1. (1̄11)-oriented monoclinic HfO₂ after surface hydroxylation (2.3 × 10¹⁴ terminal and 2.3 × 10¹⁴ bridging OH groups/cm²), C atom (in C16H41HfN4; bonded to 2 H, N and C; C-N 1.47 Å, C-C 1.52 Å; one of 5 alike) of reacted Hf(NEt2)4 (turned into C16H41HfN4 (with H from the slab, on O)), coverage = 0.57/nm2: HSE06 ΔSCF on r²SCAN+rVV10 geometries (remark: its lab check passed, but had no case like this; other products may be lower) EB(C 1s) (adsorbate-free surface E_vac = 0, calibrated to one experimental line) 290.25 eV